Simulation summary

[MACE-MPA-0 (machine-learned potential)] intermetallic TaNb₃Ru₂ (space group #38): Hill shear modulus = 61.93 GPa, polycrystalline Young's modulus (Hill) = 171.1 GPa, ω_max(Γ) of the simulation cell = 242.6 cm-1, mixing energy relative to Ta₂Ru and Nb₂Ru in the I4/mmm structure = -6.089 meV atom⁻¹, Poisson's ratio (Hill) = 0.381, polycrystalline longitudinal sound velocity = 5.409 km/s
[MACE-MPA-0 (machine-learned potential)] Cd₃Zn₂Se₂Te₃ (space group #160): Hill shear modulus = 15.51 GPa, polycrystalline Young's modulus (Hill) = 41.28 GPa, elastic stiffness constant C11 = 65.37 GPa, elastic stiffness constant C12 = 29.70 GPa, elastic stiffness constant C13 = 25.39 GPa, elastic stiffness constant C33 = 74.31 GPa
[PET-OMAD-S (machine-learned potential)] Cd₂Zn₃STe₄ (space group #160): Hill shear modulus = 16.16 GPa, polycrystalline Young's modulus (Hill) = 43.42 GPa, elastic stiffness constant C11 = 68.28 GPa, elastic stiffness constant C12 = 32.28 GPa, elastic stiffness constant C13 = 31.80 GPa, elastic stiffness constant C33 = 90.91 GPa
[SevenNet-0+D3(BJ) (machine-learned potential)] Zn₄CdS₄Se (space group #82): Hill shear modulus = 24.60 GPa, polycrystalline Young's modulus (Hill) = 66.08 GPa, elastic stiffness constant C11 = 96.97 GPa, elastic stiffness constant C12 = 53.17 GPa, elastic stiffness constant C13 = 60.50 GPa, elastic stiffness constant C33 = 89.64 GPa
[r²SCAN] Cs₂In₂As₂O (space group #12): Hill shear modulus = 17.04 GPa, polycrystalline Young's modulus (Hill) = 41.34 GPa, Poisson's ratio (Hill) = 0.213, polycrystalline longitudinal sound velocity = 3.001 km/s, isotropic aggregate VS = 1.812 km/s, Debye temperature from elastic constants = 191.4 K
[PBEsol] In₄GaPSb₄ (space group #8): Hill shear modulus = 24.12 GPa, polycrystalline Young's modulus (Hill) = 61.94 GPa, Poisson's ratio (Hill) = 0.284, empirical-model Hv = 3.642 GPa, polycrystalline longitudinal sound velocity = 3.797 km/s, isotropic aggregate VS = 2.085 km/s
[PBEsol] zinc-blende CdS (space group F-43m): Hill shear modulus = 17.39 GPa, polycrystalline Young's modulus (Hill) = 47.70 GPa, elastic stiffness constant C11 = 74.51 GPa, elastic stiffness constant C12 = 55.71 GPa, elastic stiffness constant C44 = 26.22 GPa, Poisson's ratio (Hill) = 0.372 [measured: CdS (P63mc): shear modulus = 15 GPa; CdS (hexagonal, P63mc): Young's modulus = 42 GPa (293 K, polycrystal average from single-crystal data), Poisson's ratio = 0.38 (293 K, polycrystal average from single-crystal data)]
[PET-OMat-S (machine-learned potential)] intermetallic BaCa₃Sr₄Cd₈ (space group #160): Hill shear modulus = 7.19 GPa, polycrystalline Young's modulus (Hill) = 19.10 GPa, elastic stiffness constant C11 = 34.82 GPa, elastic stiffness constant C12 = 19.48 GPa, elastic stiffness constant C13 = 13.77 GPa, elastic stiffness constant C33 = 17.82 GPa
[PBEsol] Ga₄NAs₂Sb (space group #121): Hill shear modulus = 46.14 GPa, polycrystalline Young's modulus (Hill) = 116.3 GPa, elastic stiffness constant C11 = 125.0 GPa, elastic stiffness constant C12 = 58.58 GPa, elastic stiffness constant C13 = 61.53 GPa
[MACE-MPA-0 (machine-learned potential)] Ta₃WC₃ (tantalum tungsten carbide) (space group #160): Hill shear modulus = 56.59 GPa, polycrystalline Young's modulus (Hill) = 159.6 GPa, elastic stiffness constant C11 = 508.5 GPa, elastic stiffness constant C12 = 207.7 GPa, elastic stiffness constant C13 = 206.2 GPa, elastic stiffness constant C33 = 425.4 GPa
[EAM (force field)] intermetallic MgPd₆Ag₅ (space group #65) (remark: doubtful: it relaxed to a cell whose proportions differ from the given one's by over 8%): Hill shear modulus = 35.82 GPa, polycrystalline Young's modulus (Hill) = 98.34 GPa, Poisson's ratio (Hill) = 0.373, polycrystalline longitudinal sound velocity = 4.122 km/s, isotropic aggregate VS = 1.857 km/s, Debye temperature from elastic constants = 247.4 K
[PBEsol] K₃YCl₆ (potassium yttrium chloride) (space group #148): Hill shear modulus = 6.34 GPa, polycrystalline Young's modulus (Hill) = 16.85 GPa, elastic stiffness constant C11 = 28.21 GPa, elastic stiffness constant C12 = 15.14 GPa, elastic stiffness constant C13 = 11.08 GPa, elastic stiffness constant C33 = 19.74 GPa
[SevenNet-l3i5 (machine-learned potential)] Al3Ga3As2Sb4 (space group C222): Hill shear modulus = 15.50 GPa, polycrystalline Young's modulus (Hill) = 42.37 GPa, ω_max(Γ) of the simulation cell = 235.8 cm-1, Poisson's ratio (Hill) = 0.367, polycrystalline longitudinal sound velocity = 3.595 km/s, isotropic aggregate VS = 1.649 km/s
[HSE06] Cs₂PdH₄ (cesium palladium hydride) (space group #139): Hill shear modulus = 5.00 GPa, polycrystalline Young's modulus (Hill) = 13.12 GPa, elastic stiffness constant C11 = 16.37 GPa, elastic stiffness constant C12 = 8.54 GPa, elastic stiffness constant C13 = 8.07 GPa, elastic stiffness constant C33 = 23.52 GPa
[PET-OMat-S (machine-learned potential)] intermetallic ScPt₅Zn₄ (space group #123): Hill shear modulus = 58.44 GPa, polycrystalline Young's modulus (Hill) = 156.7 GPa, elastic stiffness constant C11 = 238.4 GPa, elastic stiffness constant C12 = 109.2 GPa, elastic stiffness constant C13 = 145.1 GPa, elastic stiffness constant C33 = 200.4 GPa
[PET-OMat-S (machine-learned potential)] CuFeCoSnGe (space group Pmma): Hill shear modulus = 71.04 GPa, polycrystalline Young's modulus (Hill) = 177.2 GPa, ω_max(Γ) of the simulation cell = 279.3 cm-1, Poisson's ratio (Hill) = 0.247, polycrystalline longitudinal sound velocity = 4.979 km/s, isotropic aggregate VS = 2.884 km/s